- V_O–2F complex near the interface of a-HfO₂ on a-InGaZn₄O₇, depth in a-HfO₂ = 1.0 Å, relative to interface 1: HISS (remark: one site in one model; not checked against measurements) total energy gain from adding 2 free F atoms, charge state 0 throughout 11.46 eV
- V_O–2F complex near the interface of a-Al₂O₃ on a-InGaZnO₄, depth in a-InGaZnO₄ = 1.5 Å, relative to interface 1: DFT (r2SCAN) (remark: one site in one model; the carrier is trapped on other atoms nearby; not checked against measurements) total energy gain from adding 2 free F atoms, charge state 0 throughout 10.09 eV
- an O vacancy with added 2 F near the interface of amorphous SiO2 on amorphous InGaZnO4, 1.3 Å into the amorphous InGaZnO4 from interface 1: DFT (r2SCAN) (remark: one site in one model; a lower structure may be missing; not checked against measurements) total binding energy with respect to 2 isolated F atoms (positive = stable), Fermi level at the a-InGaZnO₄ valence band edge 6.01 eV, E_bind(2 F) referenced to free atoms, positive for binding, at E_F = midgap of a-InGaZnO₄ 7.52 eV, binding energy of 2 F relative to free atoms (positive = bound), with the Fermi level at the conduction band minimum of amorphous InGaZnO₄ 9.03 eV